DFT results

Cu2HgSiTe4 [Fmm2]; r²SCAN; average volume per atom: 28.0 Å³ per atom